{"formula": "Fm-3m Cu(111) on C2/m Lu2Si2O7(110)", "xc": "r²SCAN+rVV10", "closest atomic contact across the interface [Å]": 2.10, "interface dipole (ID) [eV]": 0.95}
{"formula": "ScSe/6H-SiC(0001)", "xc": "r²SCAN with HSE06 band edges", "remark": "this method failed its lab check", "φBn [eV]": 1.13, "φBp [eV]": 1.78}
{"formula": "C-doped TiGe2(010)/Ge(001) interface (C on Ge site)", "case": "1.24×10¹⁴ per cm²", "xc": "r²SCAN", "remark": "another sort of site lies lower; the contact is strongly strained; an idealized interface; this method failed its lab check", "ΔE vs. main interface site (Ge site, Ge interior) [eV]": 1.73, "energy at the substitutional site in the seventh Ge atomic layer relative to the main interface site [eV]": 1.68, "energy difference ΔE (substitutional site in the 3rd Ge atomic plane minus main interfacial site) [eV]": 1.07, "total energy with the impurity replacing Ge in the first atomic layer of Ge minus that with it at the main interface site [eV]": 1.40, "ΔE vs. main interface site (Ge site, TiGe2 atomic layer 1) [eV]": 0.00, "site energy when replacing germanium in the second atomic layer of TiGe2, with the main interface site taken as zero [eV]": 0.64}
{"formula": "P6/mmm La10Si8O3(10-10)/Pnma Co2Si(001) stack", "xc": "r²SCAN+rVV10", "interface separation energy [J/m^2]": 2.84, "closest atomic contact across the interface [Å]": 2.22, "interfacial contact potential [eV]": -1.81}
{"formula": "ZrRuSi on GaSb(001)", "xc": "r²SCAN", "interfacial energy [J/m^2]": 1.10}
{"formula": "I-42d MgGeAs2(001)/I-42d MgSiAs2(001) heterojunction, lattice match 2", "xc": "r²SCAN+rVV10 with dielectric-dependent hybrid r²SCAN band edges", "remark": "not checked against measurements", "valence band lineup (film measured from the substrate) [eV]": 0.20, "conduction band lineup (film measured from the substrate) [eV]": -0.09}
{"formula": "C2/c YNbO4(010)/Cm B4C(010) heterojunction", "xc": "r²SCAN+rVV10 with HSE06 band edges", "valence band lineup (film measured from the substrate) [eV]": -2.79, "conduction band lineup (film measured from the substrate) [eV]": -1.39}
{"formula": "P in place of Si at the interface of Pt2Si(001) on Si(001)", "case": "0.84×10¹⁴ per cm²", "xc": "r²SCAN", "remark": "the Fermi level reaches a band edge; an idealized interface; this method failed its lab check", "n-type SBH modulation by the interfacial dopant, relative to the undoped contact [eV]": -0.23}